Simulation summary

At the r2SCAN+U+rVV10 level, Tl2MnBr4Cl in P4/mmm shows an Im ε_inter at ħω = 3 eV of 0.66 and an Im ε_inter at ħω = 5 eV of 6.2.
According to r2SCAN meta-GGA, Ag5AuZn6 in Immm has an Im ε_inter at ħω = 3 eV of 10 and an Im ε_inter at ħω = 5 eV of 3.1.
According to r2SCAN meta-GGA, HfTi2Zn3 in P-3m1 has an Im ε_inter at ħω = 0.5 eV of 50, an Im ε_inter at ħω = 0.75 eV of 38, an Im ε_inter at ħω = 1 eV of 30, an Im ε_inter at ħω = 1.25 eV of 25, an Im ε_inter at ħω = 1.5 eV of 31 and an Im ε_inter at ħω = 2 eV of 22.
At the r2SCAN meta-GGA level, YRh2Bi2 in Pmmn shows an Im ε_inter at ħω = 3 eV of 12 and an Im ε_inter at ħω = 5 eV of 10.
At the r2SCAN meta-GGA level, UCoP2 in P4/nmm shows an Im ε_inter at ħω = 3 eV of 15 and an Im ε_inter at ħω = 5 eV of 9.4.
At the r2SCAN+rVV10 level, La4GeAs2Se in P2/m shows an Im ε_inter at ħω = 0.5 eV of 24, an Im ε_inter at ħω = 0.75 eV of 18, an Im ε_inter at ħω = 1 eV of 12, an Im ε_inter at ħω = 1.25 eV of 9.5, an Im ε_inter at ħω = 1.5 eV of 8.7 and an Im ε_inter at ħω = 2 eV of 7.7.
At the r2SCAN meta-GGA level, ScZrSe3 in C2/m shows an Im ε_inter at ħω = 0.5 eV of 4.7, an Im ε_inter at ħω = 0.75 eV of 1.8, an Im ε_inter at ħω = 1 eV of 2.5, an Im ε_inter at ħω = 1.25 eV of 4.2, an Im ε_inter at ħω = 1.5 eV of 4.5 and an Im ε_inter at ħω = 2 eV of 2.6.
At the r2SCAN+rVV10 level, BaIrAs in P213 shows an Im ε_inter at ħω = 3 eV of 12 and an Im ε_inter at ħω = 5 eV of 5.4.
According to r2SCAN meta-GGA, Ba2PtIn2 in C2/m has an Im ε_inter at ħω = 0.5 eV of 53, an Im ε_inter at ħω = 0.75 eV of 36, an Im ε_inter at ħω = 1 eV of 21, an Im ε_inter at ħω = 1.25 eV of 17, an Im ε_inter at ħω = 1.5 eV of 15 and an Im ε_inter at ħω = 2 eV of 12.
At the r2SCAN meta-GGA level, CaPdAu4 in F-43m shows an Im ε_inter at ħω = 0.5 eV of 0.12, an Im ε_inter at ħω = 0.75 eV of 17, an Im ε_inter at ħω = 1 eV of 77, an Im ε_inter at ħω = 1.25 eV of 53, an Im ε_inter at ħω = 1.5 eV of 28 and an Im ε_inter at ħω = 2 eV of 13.
According to r2SCAN meta-GGA, MgAuGe in F-43m has an Im ε_inter at ħω = 3 eV of 12 and an Im ε_inter at ħω = 5 eV of 7.4.
According to r2SCAN+rVV10, silicon monoselenide in C2 has an Im ε_inter at ħω = 3 eV of 1.3 and an Im ε_inter at ħω = 5 eV of 11.
According to r2SCAN meta-GGA, Sc5GeS5 in C2/m has an Im ε_inter at ħω = 0.5 eV of 4.2, an Im ε_inter at ħω = 0.75 eV of 3.3, an Im ε_inter at ħω = 1 eV of 3.0, an Im ε_inter at ħω = 1.25 eV of 2.9, an Im ε_inter at ħω = 1.5 eV of 6.1 and an Im ε_inter at ħω = 2 eV of 6.8.
At the r2SCAN meta-GGA level, Zr2As2TeS in Imm2 shows an Im ε_inter at ħω = 0.5 eV of 38, an Im ε_inter at ħω = 0.75 eV of 22, an Im ε_inter at ħω = 1 eV of 17, an Im ε_inter at ħω = 1.25 eV of 15, an Im ε_inter at ħω = 1.5 eV of 26 and an Im ε_inter at ħω = 2 eV of 14.
According to r2SCAN meta-GGA, NiCuZn in C2/c has an Im ε_inter at ħω = 0.5 eV of 39, an Im ε_inter at ħω = 0.75 eV of 23, an Im ε_inter at ħω = 1 eV of 26, an Im ε_inter at ħω = 1.25 eV of 24, an Im ε_inter at ħω = 1.5 eV of 20 and an Im ε_inter at ħω = 2 eV of 16.
At the r2SCAN meta-GGA level, SrNiGe2Si in I4mm shows an Im ε_inter at ħω = 0.5 eV of 45, an Im ε_inter at ħω = 0.75 eV of 32, an Im ε_inter at ħω = 1 eV of 43, an Im ε_inter at ħω = 1.25 eV of 21, an Im ε_inter at ħω = 1.5 eV of 16 and an Im ε_inter at ħω = 2 eV of 15.
At the r2SCAN meta-GGA level, Y2RuPt3Ga4 in P-4m2 shows an Im ε_inter at ħω = 0.5 eV of 75, an Im ε_inter at ħω = 0.75 eV of 33, an Im ε_inter at ħω = 1 eV of 34, an Im ε_inter at ħω = 1.25 eV of 24, an Im ε_inter at ħω = 1.5 eV of 22 and an Im ε_inter at ħω = 2 eV of 18.
At the r2SCAN meta-GGA level, W3P in I-42m shows an Im ε_inter at ħω = 0.5 eV of 118, an Im ε_inter at ħω = 0.75 eV of 69, an Im ε_inter at ħω = 1 eV of 48, an Im ε_inter at ħω = 1.25 eV of 45, an Im ε_inter at ħω = 1.5 eV of 44 and an Im ε_inter at ħω = 2 eV of 31.
According to r2SCAN meta-GGA, BaSrPt2Ga4 in Amm2 has an Im ε_inter at ħω = 3 eV of 8.7 and an Im ε_inter at ħω = 5 eV of 5.3.
According to r2SCAN meta-GGA, Zr2TiNi2 in Immm has an Im ε_inter at ħω = 3 eV of 16 and an Im ε_inter at ħω = 5 eV of 7.9.
At the r2SCAN meta-GGA level, PrPdSb in P6_3/mmc shows an Im ε_inter at ħω = 0.5 eV of 2.4, an Im ε_inter at ħω = 0.75 eV of 1.7, an Im ε_inter at ħω = 1 eV of 3.6, an Im ε_inter at ħω = 1.25 eV of 39, an Im ε_inter at ħω = 1.5 eV of 28 and an Im ε_inter at ħω = 2 eV of 18.
According to r2SCAN meta-GGA, Nb4Al2C in Fd-3m has an Im ε_inter at ħω = 3 eV of 15 and an Im ε_inter at ħω = 5 eV of 12.
At the r2SCAN meta-GGA level, ReGe2 in C2/m shows an Im ε_inter at ħω = 0.5 eV of 28, an Im ε_inter at ħω = 0.75 eV of 21, an Im ε_inter at ħω = 1 eV of 16, an Im ε_inter at ħω = 1.25 eV of 14, an Im ε_inter at ħω = 1.5 eV of 13 and an Im ε_inter at ħω = 2 eV of 12.
At the r2SCAN+rVV10 level, La4Sb3As in Cmmm shows an Im ε_inter at ħω = 3 eV of 11 and an Im ε_inter at ħω = 5 eV of 9.3.
At the r2SCAN meta-GGA level, Hf3Ru4Zn in P4/mmm shows an Im ε_inter at ħω = 3 eV of 19 and an Im ε_inter at ħω = 5 eV of 12.
At the r2SCAN meta-GGA level, UOs2Si2 in I4/mmm shows an Im ε_inter at ħω = 3 eV of 14 and an Im ε_inter at ħω = 5 eV of 9.4.
According to r2SCAN meta-GGA, LaY2Ga6 in P6/mmm has an Im ε_inter at ħω = 3 eV of 16 and an Im ε_inter at ħω = 5 eV of 9.4.
According to r2SCAN meta-GGA, Sc6RhCu2 in Immm has an Im ε_inter at ħω = 3 eV of 10 and an Im ε_inter at ħω = 5 eV of 6.8.
At the r2SCAN meta-GGA level, SrLa2Ag6 in P6/mmm shows an Im ε_inter at ħω = 0.5 eV of 60, an Im ε_inter at ħω = 0.75 eV of 41, an Im ε_inter at ħω = 1 eV of 36, an Im ε_inter at ħω = 1.25 eV of 28, an Im ε_inter at ħω = 1.5 eV of 16 and an Im ε_inter at ħω = 2 eV of 9.6.
According to r2SCAN meta-GGA, LuGe2 in Cmcm has an Im ε_inter at ħω = 0.5 eV of 68, an Im ε_inter at ħω = 0.75 eV of 42, an Im ε_inter at ħω = 1 eV of 23, an Im ε_inter at ħω = 1.25 eV of 23, an Im ε_inter at ħω = 1.5 eV of 23 and an Im ε_inter at ħω = 2 eV of 14.
At the r2SCAN meta-GGA level, SrMgAuGe2 in I-4m2 shows an Im ε_inter at ħω = 0.5 eV of 9.3, an Im ε_inter at ħω = 0.75 eV of 10, an Im ε_inter at ħω = 1 eV of 11, an Im ε_inter at ħω = 1.25 eV of 13, an Im ε_inter at ħω = 1.5 eV of 16 and an Im ε_inter at ħω = 2 eV of 14.
At the r2SCAN meta-GGA level, BaLaMg2In2 in P-3m1 shows an Im ε_inter at ħω = 3 eV of 9.8 and an Im ε_inter at ħω = 5 eV of 4.6.